r2SCAN+rVV10 gives CsBa4Ag4 (space group Pmmn) a net moment of 0.0 μB per atom.
DFT (r2SCAN) gives Lu3Bi13O24 (space group R3, #146) a net moment of 0.0 μB per atom.